Simulation summary

a-In-Zn-O (cation ratio In:Zn = 5:1), defect-free, quenched sample 3
functional: r2SCAN ΔSCF
remark: such values missed their lab check; a learned potential made the glass
avg. O 1s − In 3d BE separation shift (sample minus In<sub>2</sub>O<sub>3</sub> crystal): -0.13 eV
avg. O 1s − Zn 2p BE separation shift (sample minus ZnO crystal): -0.57 eV